Calculated properties

crystal & case & functional & remark & result \\
\hline
NH$_{2}$/NH-terminated amorphous Si$_{3}$N$_{4}$ (4.3 NH$_{2}$/nm², 4.3 NH/nm²) & tricarbonyl(trimethylenemethane)ruthenium adsorbed on a full inhibitor layer of methanesulfonic acid (bound by MeSO3H + NH2* → CH3SO3* + NH3; 3.4 per nm²), cell footprint 1.16 nm² & transition-state theory on optB88-vdW//r²SCAN+rVV10 & not checked against measurements; one patch of a glass that a learned potential made; the slab has a lower form; with estimated vibrations & Arrhenius activation energy of molecular desorption (250 °C) 0.70 eV; log10 of the rate constant of molecular desorption in s⁻¹ (150 °C) 9.2; log10 of the rate constant of molecular desorption in s⁻¹ (250 °C) 10.9; log10 of the rate constant of molecular desorption in s⁻¹ (350 °C) 11.9 \\
α-cristobalite SiO$_{2}$(101) slab terminated by single silanols at a coverage of 4.9 nm⁻² & aniline adsorbed, cell footprint 1.63 nm² & transition-state theory on r²SCAN+rVV10 & not checked against measurements & Arrhenius activation energy of molecular desorption (250 °C) 0.74 eV; log10 of the prefactor of molecular desorption in s⁻¹ (250 °C) 17.4; log10 of the rate constant of molecular desorption in s⁻¹ (150 °C) 8.6; log10 of the rate constant of molecular desorption in s⁻¹ (250 °C) 10.3; log10 of the rate constant of molecular desorption in s⁻¹ (350 °C) 11.4; log10 of the rate constant of molecular desorption in s⁻¹ (450 °C) 12.2 \\